First-principles data

* a-GeS2, reaction S-S + CH3OH → S-OCH3 + H-S of one molecule with one S-S bond, at one 2.06 Å bond picked for a low transition state, with the attacked S bonded to 1 S and 1 Ge, and the leaving S to 1 S and 1 Ge at an angle of 93° to the bond, with the molecule beside it, before it reacts: r²SCAN+rVV10 (remark: a learned potential made the glass) interatomic distance between the attacked and leaving sulfur atoms 2.06 Å, distance of the molecule's oxygen atom from the attacked sulfur atom 2.98 Å, separation between the incoming molecule's O and the transferred H 0.97 Å, distance between the leaving S and the transferred H 4.72 Å